Computed values

Compound & Case & Method & Orientationally averaged effective hole mass (harmonic average) [m_0] \\
\hline
β-Zn2V2O7 & +3.6% shear, axes [010] and [100] & optB88-vdW & 1.948 \\